DFT results

CaO4Te in Pbcn, no. 60, temperature: 300 K by r2SCAN => median mean free path of heat-carrying phonons 56 nm, median vg of heat-carrying phonons 2.6 km s⁻¹, median lifetime of heat-carrying phonons 18 ps
CaAl12Si4O27 in P-3, at 300 K by r2SCAN => median mean free path of heat-carrying phonons 37 nm, median vg of heat-carrying phonons 5.5 km s⁻¹, median lifetime of heat-carrying phonons 7.0 ps
T′-CuO4Pr2 in I4/mmm, no. 139, temperature: 300 K by r2SCAN => median mean free path of heat-carrying phonons 14 nm, median vg of heat-carrying phonons 3.1 km s⁻¹, median lifetime of heat-carrying phonons 5.8 ps
CdMg5O6 in C2/m, no. 12, temperature: 600 K by r2SCAN => median mean free path of heat-carrying phonons 17 nm, median vg of heat-carrying phonons 4.4 km s⁻¹, median lifetime of heat-carrying phonons 3.4 ps